Simulation summary

r2SCAN+rVV10 predicts that BiCs3Hg6 in #160 has a total magnetic moment per atom of 0.00 μB/atom.
DFT-r2SCAN gives CTa3 in #65 a ΔEf of -0.37 eV per atom.
DFT-r2SCAN gives a single silicon impurity atom in Ir17La27Si in #1 a dopant solution energy of -0.97 eV, a dopant solution enthalpy ΔH_sol at the solid solubility limit of 0.72 eV, a volume change per dopant atom of 3.5 Å3 and a solute-vacancy binding energy of -0.18 eV.
DFT-r2SCAN gives Cu2CdSnSe3S in Cm a V/N of 23.6 Å³ per atom.